Computed values

Calculations on ordered Mg0.5Zn0.5Te [Pmn21] with r²SCAN+rVV10 shifted to the HSE06 gap yield a calculated offset of the absorption onset above the band gap of 0.05 eV, a direct absorption edge (α = 10 μm⁻¹) of 3.43 eV, an absorption coefficient at 589 nm from direct transitions of 0.00 per μm and a η_max of an ideal 0.5 μm thick solar cell (direct transitions only) of 7.6 %. With r2SCAN, we obtain for Ca5Mg [Cmmm] an E_f of 0.0 eV per atom. Calculations on HgI2Cl [P1] with r²SCAN+rVV10 yield an E_f of -0.4 eV per atom. With r2SCAN, we obtain for Pa2H4Te3 [C2/m] a V/N of 17 A^3/atom. With r²SCAN shifted to the HSE06 gap, we obtain for Be(OH)2 [P41212] a direct absorption edge (α = 1 μm⁻¹) of 7.59 eV, a calculated offset of the absorption onset above the band gap of 0.11 eV, a direct absorption edge (α = 10 μm⁻¹) of 8.23 eV, an absorption coefficient at 589 nm from direct transitions of 0.00 per μm and a η_max of an ideal 0.5 μm thick solar cell (direct transitions only) of 0.0 %. Calculations on Ag2Cr3TaS8 [R-3m] with r2SCAN yield an electron effective mass of 0.43 m_e. Calculations on FrAm2Cl8 [C2/m] with r²SCAN+rVV10 yield an average Bader charge of Fr of 0.89 e, an average Bader charge of Am of 2.11 e and an average Bader charge of Cl of -0.64 e. Calculations on Y4Ni4Al [C2/m] with r2SCAN yield a colour parameter L* of 80, a CIE a* of 0.00, a CIELAB b* of 2 and a chroma in the CIE L*a*b* colour space of 2. Calculations on CaY2Se4 [Pnma] with r²SCAN+rVV10 yield an E_f of -2.2 eV per atom. Calculations on ordered Ta0.25Nb0.75Ru [P4/mmm] with r2SCAN yield a Drude plasma energy ħΩ_p of 5.42 eV, a Fermi velocity v_F (rms) of 4.53 ×10⁵ m/s, an interconnect figure of merit ρλ of 8.36 ×10⁻¹⁶ Ω m², a min. plasma freq. of 4.97 eV, a maximum plasma energy ħω_p of 5.63 eV and a resistivity scaling figure of merit ρλ for the best axis of 8.19 ×10⁻¹⁶ Ω m². Calculations on PbTeF6 [P21/c] with r2SCAN yield a distance between the nearest tellurium and fluorine atoms of 1.89 Å and a distance between the nearest lead and fluorine atoms of 2.37 Å. Calculations on In3IBr2 [I4/mmm] with r²SCAN+rVV10 yield a calculated direct gap E_g,dir with spin-orbit coupling included of 0.86 eV. With r2SCAN, we obtain for ScFePH [P4/nmm] a calculated electronic band gap of 0.0 eV. With r2SCAN, we obtain for HfNb2C3 [P-3m1] an orbital-resolved DOS at E_F for Hf 5d (eV⁻¹ per Hf atom) of 0.20, an orbital-resolved DOS at E_F for Nb 4d (eV⁻¹ per Nb atom) of 0.40 and an orbital-resolved DOS at E_F for C 2p (eV⁻¹ per C atom) of 0.16. With r2SCAN, we obtain for Na3Li3HgCl8 [R-3m] a formation energy relative to the convex hull of 19 meV atom⁻¹, a cohesive energy E_c of 3.06 eV per atom, a mass per unit volume of 3.02 g/cm³ and a spin-orbit-corrected formation energy per atom of -1.805 eV per atom. With r2SCAN, we obtain for Ba2PtSn [P21/m] a colour parameter L* of 69, a CIE a* of -1, a CIELAB b* of 1 and a chroma in the CIE L*a*b* colour space of 1. Calculations on NbPd4 [I4/m] with r2SCAN (remark: metallic, and in good metals electrons carry most of the heat) yield a Wiedemann–Franz electronic thermal conductivity at 300 K of 30 W m-1 K-1, a K/G of 2.87, a longitudinal sound velocity of 5.15 km/s, a S-wave velocity V_S of 2.51 km/s, a mean sound speed of 2.82 km/s, a Debye temperature θ_D of 339 K and a minimal lattice thermal conductivity (k_min) of 0.92 W m-1 K-1. With r2SCAN, we obtain for La2AuSn [P21/m] a density of states at the Fermi level with spin-orbit coupling of 0.92 per eV per atom. Calculations on La3Ir4Ga2 [C2/m] with r2SCAN yield a Fermi-level density of states of 0.58 per eV per atom. Calculations on Ba2Ag3AuIn4 [P-4m2] with r2SCAN yield a distance between the nearest silver and indium atoms of 2.78 Å, a distance between the nearest gold and indium atoms of 2.78 Å and a distance between the nearest barium and silver atoms of 3.69 Å. With r²SCAN+rVV10, we obtain for ordered Na0.5Li0.5YTe2 [P2/m] a formation energy relative to the convex hull of 7 meV atom⁻¹, a cohesive energy E_c of 4.23 eV per atom, a mass per unit volume of 5.00 g/cm³ and a spin-orbit-corrected formation energy per atom of -1.539 eV per atom. Calculations on Y2PtSn2 [C2/m] with r2SCAN yield an average Bader charge of Y of 1.65 e, an average Bader charge of Pt of -1.81 e and an average Bader charge of Sn of -0.74 e. Calculations on Sr5InAl8 [R-3m] with r2SCAN yield an ε″ (interband, 0.5 eV) of 43, an ε″ (interband, 0.75 eV) of 40, an ε″ (interband, 1 eV) of 43, an ε″ (interband, 1.25 eV) of 27, an ε″ (interband, 1.5 eV) of 21 and an ε″ (interband, 2 eV) of 21. With HSE06, we obtain for Na2UGeTe4 [P2/m] a calculated direct gap E_g^dir of 1.18 eV.